[RPBE on rescaled r2SCAN geometries] Cu [Fm-3m, #225], substitutional P-P pair on Cu sites, 108-site supercell, 3.11 Å apart, on lattice sites 2.53 Å apart, sharing 4 host neighbours (remark: the same calculation in r2SCAN missed its lab check on indium's pairs in Cu and Ag): binding energy (positive for attraction) = 0.000 eV